compound	symmetry	case	method	remark	result
Ni2Si	Pnma	free-standing 0.81 nm diameter [100] nanowire, 24 atoms per repeat, as Ni16Si8, 300 K, current along the wire	r2SCAN	not checked against measurements; partly reconstructed from the ideal cut; very sensitive to the Fermi level	ballistic conductance Gb with EF shifted by -0.2 eV 2.94 G₀; ballistic conductance Gb with EF shifted by -0.1 eV 3.25 G₀; ballistic conductance Gb with EF shifted by +0.1 eV 3.98 G₀; ballistic conductance Gb with EF shifted by +0.2 eV 5.21 G₀
the gas-phase insertion WOCl4 + SiHCl → WO(SiHCl2)Cl3	-	-	PBE0-D3(BJ)//ωB97X-D3(BJ)	the same calculation in ωB97M-V missed its lab check on transition metals' reaction enthalpies	heat of reaction ΔH at 298 K -231.0 kJ/mol
GaAs (gallium arsenide)	#216	ordered Sn-for-Ga substitution (1 per 8 Ga sites), neutral Ga₇SnAs₈ supercell, space group F4̄3m, uniaxial tension along [111], all other stress components relaxed	HSE06 on r²SCAN geometries	on a coarse k-mesh that may miss the band edges	HOMO–LUMO gap at the maximum r2SCAN stress (zero if the dopant introduces carriers) 0.00 eV
COOH adsorbed on a (111) iridium surface already carrying 1.2 ethylcyclopentadienyl ligands per square nanometer	-	periodic surface cell of 1.61 square nanometres	RPBE//rev-vdW-DF2	the same calculation in rev-vdW-DF2 missed its lab check on clean surfaces	formation energy relative to H₂O(g), CH₄(g) and H₂(g) 2.02 eV
α-cristobalite SiO2(101) with 4.9 single silanols per nm²	-	reaction Sn-O-H* + InMe3 → Sn-O-InMe2* + CH4 (next cycle's ligand exchange; following O-H* + SnCl4 → O-SnCl3* + HCl and then O-SnCl3* + H2O → O-SnCl2(OH)* + HCl and then O-SnCl2(OH)* + H2O → O-SnCl(OH)2* + HCl and then O-SnCl(OH)2* + H2O → O-Sn(OH)3* + HCl; the grafted Sn is bonded to one O and one OH of the surface), 1.63 nm² cell	rev-vdW-DF2//r²SCAN+rVV10	not checked against measurements; the starting surface has a lower form	reactant Ead (negative for exothermic adsorption) -0.83 eV
unsupported (001) nanosheet comprising 6 cationic layers of m-HfO₂ (P21/c)	-	2×1 supercell, non-passivated, 1 Ba_Hf and 1 V_O in each 53 Å² cell, dopants placed in the outermost cation layer	r²SCAN on r²SCAN+rVV10 geometries	not checked against measurements; includes a lasting rearrangement of the host	solution energy per Ba from rock-salt (B1) BaO, precipitating monoclinic HfO₂ -1.744 eV per Ba; dopant-induced shift in the vacuum-level step ΔE_vac (dopant side minus far side) -1.85 eV
dissociation of adsorbed CH₃CH₂OH into adsorbed CH₃CH₂O and H on F-precovered Ru(0001) (11.8 F atoms per nm²)	-	periodic surface cell of 1.02 square nanometres	harmonic transition-state theory on rev-vdW-DF2	this method missed its lab check on clean surfaces' barriers	log10 of the rate constant of the forward reaction in s⁻¹ at 200 °C -6.4; log10 of the rate constant of the forward reaction in s⁻¹ at 300 °C -3.0; log10 of the rate constant of the forward reaction in s⁻¹ at 400 °C -0.5; log10 of the reverse rate constant in s⁻¹ at 300 °C, per site at unit coverages 5.3; log10(reaction probability per collision from the gas) at 300 °C, site blocking by the layer ignored -7.2
added Pt atom in a-Ni₅₀Ta₅₀	-	geometry-optimized from the largest cavities, site average	PBEsol on r²SCAN geometries	the same calculation in r2SCAN missed its lab check; a learned potential made the glass; single hops understate the barrier to diffusion	Em of the easiest single hop 1.76 eV